Computed values

orthorhombic MoFeSi (Pnma) was studied in DFT-r2SCAN, where its largest atomic moment equals 2.43 μB, its magnetisation equals 0.00 T, its size of the spin polarisation at Fermi level equals 0.00 % and its lead of parallel spins over the best other order equals -31 meV per magnetic atom.
Within r2SCAN disordered spins, Mn3Ga2Al (Cmmm) (transition: Néel) is found to have a mean-field Néel temperature from disordered spins of 1140 K.
Within r2SCAN0, triclinic BaZnP<sub>2</sub>O<sub>7</sub> (barium zinc pyrophosphate) (P-1) is found to have a computed least direct gap of 7.76 eV, a density of 4.39 g/cm³ and an energy above competing phases of -22 meV/atom.
orthorhombic MnFeGa (Pnma) was studied in DFT-r2SCAN, where its formation energy equals -0.16 eV per atom.
orthorhombic MgAlON (Pca2<sub>1</sub>) was studied in DFT-r2SCAN, where its bulk modulus equals 161 GPa.
orthorhombic Li<sub>3</sub>Cu<sub>13</sub> (Amm2) was studied in DFT-r2SCAN, where its shear modulus equals 44 GPa and its Young's modulus equals 117 GPa.
Within r2SCAN+rVV10, monoclinic Sr<sub>2</sub>(O<sub>2</sub>)F<sub>2</sub> (C2/m) is found to have a volume of 15.5 Å³ per atom.
The (001) surface of ScNi4Si (Cmmm) (no spin) was studied in DFT-r2SCAN, where its surface energy equals 2.22 J/m².
Within DFT-r2SCAN, tetragonal Ba<sub>2</sub>ScO<sub>4</sub> (I4/mmm) (remark: the magnetic order is undecided) is found to have a largest atomic moment of 0.29 μB, a magnetisation of 0.10 T, a size of the spin polarisation at Fermi level of 100 % and a lead of parallel spins over the best other order of 5 meV per magnetic atom.
Within DFT-r2SCAN, a (3 1 0)-oriented surface of tetragonal Zr<sub>4</sub>TaAl<sub>3</sub> (I4/mcm) is found to have a work function of 3.94 eV.
CaIn2C2 (P-3m1) was studied in DFT-r2SCAN, where its formation energy equals 0.42 eV per atom.
monoclinic ThNi<sub>2</sub>In<sub>2</sub> (C2/m) was studied in DFT-r2SCAN, where its shear modulus equals 28 GPa and its Young's modulus equals 78 GPa.